Simulation summary

| formula | space group | method | remark | optical dielectric constant ε$_∞$ with the gap opened to match HSE06 | static permittivity ε$_s$ (HSE06-corrected band gap) |
|---|---|---|---|---|---|
| stannite GaZn$_2$CuSe$_4$ | I$\bar{4}$2m | PBEsol, with the gap widened to HSE06's | - | 7.1 | 10.0 |
| Bi$_2$CaO$_6$ | P$\bar{3}$1m | PBEsol, with the gap widened to HSE06's | - | 4.0 | 11.5 |
| Lu2CdS4 | Fd-3m | PBEsol, with the gap widened to HSE06's | - | 5.5 | 13.8 |
| AlGaAg$_2$Se$_4$ | I$\bar{4}$ | PBEsol, with the gap widened to HSE06's | - | 6.6 | 9.3 |
| chalcopyrite MgSnAs2 | I-42d | PBEsol, with the gap widened to HSE06's | - | 9.6 | 12.0 |
| HfBaN$_2$ | P4/nmm | PBEsol, with the gap widened to HSE06's | - | 6.2 | 32.3 |
| TlErS2 | R-3m | PBEsol, with the gap widened to HSE06's | 4f levels left out | 6.7 | 29.5 |
| praseodymium indate perovskite | - | PBEsol, with the gap widened to HSE06's | 4f levels left out | 4.3 | 25.4 |